DFT results

compound & space group & case & method & calculated electronic band gap [eV] \\
\hline
(11-20)-oriented AlInSc4 surface & P-6m2 & film thickness 9.8 Å & PBEsol & 0.0 \\